DFT results

Compound; Symmetry; System; Functional; Remark; Result
InGaZnO4 (amorphous, quench rate = 3 K/ps); -; "In atom (bonded to 5 O and 1 H; to 6 O without the defect; 1.89 Å from the defect) at an O vacancy holding one H (charge +1; as H on metal; the missing O was bonded to 2 In, 1 Ga and 1 Zn; nearest metals In at 2.1 Å, Zn at 2.2 Å, Ga at 2.2 Å, In at 2.8 Å and Ga at 3.3 Å)"; DFT (r2SCAN); "such values missed their lab check, which had only other elements; a learned potential made the glass; includes a lasting rearrangement of the glass"; "¹¹⁵In nuclear quadrupole coupling constant (C_Q) 116 MHz; electric field gradient asymmetry parameter 0.56"
triply Si-backbonded Si dangling-bond defect with additional H close to where SiO2 meets the (001) face of silicon; -; 0.8 Å on the silicon side of interface no. 2; hybrid DFT (HSE06); "one site in one model; a lower structure may be missing; this method missed its lab check"; "binding energy (positive = bound) relative to interstitial H located 7.1 Å into the Si, with the Fermi level at the Si valence band maximum 2.01 eV; E_bind w.r.t. interstitial H lying 7.1 Å into the Si (mid-gap Fermi energy in Si, positive for exothermic binding) 2.57 eV; BE vs. interstitial H at depth 7.1 Å in Si (E_F at Si CB edge, positive = bound) 2.17 eV"
a-SiO2 slab with 4.1 surface OH per nm²; -; "reaction [C4H12NSi]* + Ru(chd)(CO)3 → [C4H12NSi]Ru(chd)(CO)2* + CO (Ru(chd)(CO)3 = tricarbonyl(1,3-cyclohexadiene)ruthenium) at a full inhibitor layer of bis(dimethylamino)dimethylsilane (bound by SiMe2(NMe2)2 + H* → SiC4H12N* + C2H7N; 2.1 per nm²), supercell area of 1.45 nm²"; r²SCAN+rVV10; "an unconfirmed saddle; one patch of a glass that a learned potential made; the slab has a lower form"; "Ru–N distance between the reacting atoms in the transition state 2.91 Å; Ru–C distance between the reacting atoms in the transition state 2.90 Å"
fivefold-coordinated site on the α-AlF3 (01-12) surface; -; reaction Al* + F* + Ga(NMe2)3(g) → Al(NMe2)* + GaF(NMe2)2(g) at a top Al atom (originally bonded to 5 F), cell area 1.92 nm²; ωB97M-V//r²SCAN+rVV10; "not checked against measurements; a state may be metastable"; ligand-uptake reaction energy 0.43 eV
hydroxylated m-HfO2(-111) (2.3 terminal OH and 2.3 μ-OH per nm²); -; loss peak (mostly the O-H stretch of OH bonded to Hf) in the infrared difference spectrum (after less before, reacting groups only, field normal to the surface, 20 cm-1 line width) of the step OH* + CF3COOH → O2CCF3* + H2O, simulation cell of 1.3 nm²; r²SCAN+rVV10; "such values missed their lab check in r2SCAN+rVV10; the product may have lower forms"; vibrational frequency in the harmonic approximation 3813 1/cm
gaseous Mo(CO)5(PH3); -; -; PBE0-D3(BJ); -; "r_min(Mo–C), centre to ligand 2.004 Å; longest molybdenum-carbon distance from centre to ligand 2.041 Å; Mo-P bond distance, center to ligand 2.482 Å; intrinsic atomic orbital charge on the central Mo 0.13 e; q_Bader(Mo), central atom 1.23 e"
orthorhombic Hf0.5Zr0.5O2 sandwiched between two TiN(111) electrodes with 5.6 extra O/nm²; -; "N atom (bonded to 5 Ti at 1.98 to 2.29 Å; 1.9 Å from the defect's centre; 0.7 Å into the electrode from the electrode's outer plane that the polarization points towards) at interstitial H (2.6 Å into the electrode from the electrode's outer plane that the polarization points towards) in a stack"; PBEsol ΔSCF on r²SCAN geometries; "atoms' shifts narrowly missed their lab check; one small model of the interface; the oxide has a head-to-head domain wall"; "N 1s chemical shift relative to the same atom in the absence of the defect -0.42 eV; initial-state N 1s binding energy shift relative to the same atom in the defect-free structure -0.22 eV; final-state term of ΔE_B(N 1s) relative to the same atom in the defect-free model -0.20 eV"
silicon; #227; ordered alloy with B substituting for 1 of 16 Si atoms, Si15B (F-43m), uncharged cell, pure shear stress on (111) along [11-2], other stresses zero; DFT (PBEsol); "not checked against measurements; earlier instabilities weren't tested"; "τ_ideal (true shear stress, first peak) 6.91 GPa; shear strain (engineering) at peak stress 28 %; ideal shear strength change (τ_alloy − τ_host)/τ_host 3.2 %"
substitutional N on the O site in amorphous In-Zn-O (In:Zn = 2:1); -; at an O site originally bonded to Zn at 1.87 Å, In at 2.04 Å, Zn at 2.05 Å; hybrid DFT (HSE06); "a learned potential made the glass; not checked against measurements, and a related check on crystals missed; a single hole may be bound too weakly; one site in one model"; effective electron–electron correlation energy U 0.18 eV
α-PbO2-type TiO2 supercell of 16 formula units with 1 Ti replaced by Mg and another 2 by Ta; -; lowest in energy of the arrangements tried, cell shape and volume relaxed, space group C2; r²SCAN+rVV10; "not checked against measurements; the α-PbO2-type cell's phonons weren't tested"; "shortest cell length 4.563 Å; median cell edge length 4.920 Å; longest lattice parameter 5.529 Å; V/Z 31.03 Å3; largest atomic shift from an ideal position 0.13 Å"
the gas-phase dissociative ionization e⁻ + GaMeCl → GaCl + CH3⁺ + 2 e⁻; -; -; CCSD(T)//ωB97X-D3(BJ); not checked against measurements; thermochemical threshold at 0 K 10.61 eV
amorphous In-Ga-Zn oxide (In:Ga:Zn = 2:1:1); -; "O atom (bonded to 3 In; 3.14 Å from the defect) at an O vacancy holding one H (charge -1; as H on metal; the missing O was bonded to 3 In and 1 Zn; nearest metals Ga at 1.6 Å, In at 1.7 Å, In at 2.4 Å, Zn at 3.0 Å and In at 3.6 Å)"; LAK on r²SCAN geometries; "such values missed their lab check; a learned potential made the glass; metals trap two of the electrons, and in HSE06 such forms are almost never as stable as charge +1"; NQCC C_Q for ¹⁷O 3.60 MHz